Simulation summary

With r²SCAN, we obtain for a Zn atom (with a share of the trapped electrons; neighbours O at 2.05, 2.07 and 2.09 Å; nearest metal Ga at 2.49 Å; 3.54 Å from the defect) at an O vacancy (charge 0; the missing O was bonded to 2 Ga and 1 Zn; nearest metals Ga at 2.3 Å, Zn at 2.7 Å, Ga at 3.1 Å, Ga at 3.2 Å and Zn at 3.5 Å) in amorphous form of InGaZnO4 (remark: not checked against measurements; a learned potential made the glass; includes a lasting rearrangement of the glass; with the core hole its sign may differ) a Zn 1s binding energy shift in the initial-state approximation, relative to the Zn mean in the pristine film of 0.65 eV and a change in the atom's initial-state Zn 1s binding energy on introducing the defect of 0.30 eV. Calculations on a C atom (bonded to 3 H and Al; C-Al 1.94 Å) of intact adsorbed AlMe2(OiPr) on dehydrated amorphous SiO2 with strained, exposed Si sites and 1.4 free OH/nm² (adsorbed at an areal density of 0.69/nm²) with r2SCAN+rVV10 (remark: one small patch, and a learned potential made the glass; the surface is metastable, as it has a lower form; at best metastable, as a reacted form is lower) yield a d_min(C–H) of 1.09 Å, a length of the longest carbon–hydrogen bond of 1.10 Å and a vertical distance above the highest heavy atom of the adsorbate-free surface of -1.2 Å. With r2SCAN+rVV10//rev-vdW-DF2, we obtain for layer of N adatoms on the (10-15) surface of Ru (slab cell with a surface area of 1.35 nm²) (remark: the surface itself rearranges; lies above a mixture of thinner and denser layers in rev-vdW-DF2) an adlayer formation energy per adsorbate at 17.7/nm², with gas-phase N2 as the reference state of 0.10 eV. With HSE06-D3(BJ)//r2SCAN+rVV10, we obtain for the reaction SiH2(g) + Cl* → SiH2Cl* (insertion in a surface bond) at a surface Si atom that is rebonded to a step on Cl-covered Si(001)-2×1 with rebonded SB steps (4.73 nm² cell) (remark: not checked against measurements; a higher saddle may lie on the way; other bonds change too; the product isn't quite the equation's) a reverse activation energy of 0.55 eV. Calculations on the etch step *Hf + *OH + HCl(g) + H2O(g) → *Hf-Cl + H2O(g) + H2O(g) (HCl turning OH into H2O, with H2O as the proton's relay) on hydroxylated m-HfO2(-111) with 2.3 terminal and 2.3 bridging OH/nm² (1.31 nm² slab cell) with ωB97M-V//r2SCAN+rVV10 (remark: not checked against measurements; a better way to the gas may need less) yield an energy change on desorption of both gaseous products of 2.59 eV. With optB88-vdW//rev-vdW-DF2, we obtain for HF on Mo(110) with 10.7 preadsorbed F atoms per nm² (slab cell with a surface area of 1.12 nm²) (remark: the same calculation in rev-vdW-DF2 missed its lab check on clean surfaces; an adsorbed state may be short-lived; the layer has a lower arrangement that the search missed) a chemisorption or physisorption energy (negative if bound) of -0.53 eV and a ΔΔE_ads vs. clean surface (positive = weaker binding) of -0.20 eV.